Calculations on In2 P1 Sb1 Sr1 (P6_3mc, No. 186) (in the CaIn2SbP lattice) with PBE yield an elastic constant C44 of 24.13 GPa, a Poisson's ratio (Hill average) of 0.287, a longitudinal speed of sound in a polycrystal of 4.014 km/s, a transverse speed of sound in a polycrystal of 2.194 km/s and an elastic Debye temperature of 236.5 K.

Calculations on Hg5Zn3S7Se (P3m1) with Stillinger-Weber (force field) yield an elastic constant C44 of 23.71 GPa, a Poisson's ratio (Hill average) of 0.346, a longitudinal speed of sound in a polycrystal of 4.130 km/s, a transverse speed of sound in a polycrystal of 2.005 km/s and an elastic Debye temperature of 234.7 K.